[PBE] RhIr2 (P-3m1): average volume per atom = 14 Å³ per atom
[PBE+U] Mn4Fe3AgO12 (Im-3): enthalpy of formation = -1.6 eV per atom
[optB86b-vdW] HfZr2Nb2N5 (R3m), ε_biax = +1.6% in the (0001) plane, all other strains zero: computed VBM–CBM gap = 0.0 eV
[GFN1-xTB (tight binding)] AlB3As4 (Imm2) (remark: doubtful: it relaxed to a cell whose proportions differ from the given one's by over 8%): density of states N(E) averaged over approximately EF ± 0.2 eV = 0.192 states/eV per atom
[SevenNet-0 (machine-learned potential)] Ru11Co (Pmm2): enthalpy of formation = 0.0 eV per atom
[LDA] LiMoPO5 (Pnma), biaxial ε∥ = +1%, (100) plane: computed VBM–CBM gap = 0.0 eV
[PBE] NbWTaSi6 (I4mm): average volume per atom = 14 Å³ per atom
[PBE] ordered Cd0.5Zn0.5S (R-3m): ρ = 5.383 g/cm^3, average nearest-neighbor distance = 2.616 Å, cell parameter a = 3.740 Å, cell parameter along the c axis = 18.48 Å, mean bond length between the S site and its 6 nearest neighbours = 2.655 Å